Computed values

* rhombohedral Co4 Cu1 Ni1 (space group R3, no. 146): r2SCAN density of states within about 0.4 eV of the Fermi energy 0.819 states/eV per atom, spin polarization around the Fermi energy -69.50 %, largest single-site spin moment (m_max) 1.943 Bohr magnetons
* cubic Ni1 Ru1 Sc2 (space group Fm3̄m, no. 225), substitutional lutetium impurity at the scandium site (Lu_Sc), 1-in-16 replacement: r2SCAN density of states within about 0.4 eV of the Fermi energy 0.420 states/eV per atom
* HfFe4Al (space group F-43m): PBEsol density of states within about 0.4 eV of the Fermi energy 0.801 states/eV per atom, spin polarization around the Fermi energy 0.61 %, largest single-site spin moment (m_max) 1.611 Bohr magnetons
* Sr2Cu6As5 (space group I4/mmm): TASK density of states within about 0.4 eV of the Fermi energy 0.254 states/eV per atom
* inverse Heusler Fe₂NiGa, neutral gallium antisite on the iron site (Ga_Fe) (next to 4 Fe and 4 Ni), simulation box of 32 atoms: rev-vdW-DF2 density of states within about 0.4 eV of the Fermi energy 0.689 states/eV per atom, spin polarization around the Fermi energy -25.75 %, net μ_spin per cell 34.44 Bohr magnetons, largest single-site spin moment (m_max) 2.584 Bohr magnetons
* Ta3AlC2 (space group P63/mmc), Ge substituting for C, 1 in 16: PBEsol density of states within about 0.4 eV of the Fermi energy 0.230 states/eV per atom
* rhombohedral Cu2 La1 Ni1 (space group R3m, no. 160), neutral vacancy on the copper sublattice (V_Cu) (6-fold site), simulation box of 32 atoms: vdW-DF-C09 density of states within about 0.4 eV of the Fermi energy 0.625 states/eV per atom
* Ga2PSb (space group C2/m): HSE06 density of states within about 0.4 eV of the Fermi energy 0.341 states/eV per atom